optB86b-vdW gives a 2D form of bulk Janus 3R-MoSSe (number of layers: 1) (remark: doubtful: it includes the strain energy of another functional's geometry) an E_form of -0.78 eV per atom. PET-OMat-S (machine-learned potential) predicts that orthorhombic nickel monogermanide in Pnma has an E_form of -0.29 eV per atom. GGA-PBEsol predicts that In2AlNSb2 in I-4m2 has an E_form of 0.16 eV per atom. AM05 predicts that Pb3Se2Te in C2/c (remark: doubtful: it includes the strain energy of another functional's geometry) has an E_form of -0.53 eV per atom.